Computed values

cristobalite-type germania (space group No. 92) by GW (G0W0 from PBE) => computed band gap 6.03 eV [measured: GeO2 (rutile, P42/mnm): band gap 4.68 eV]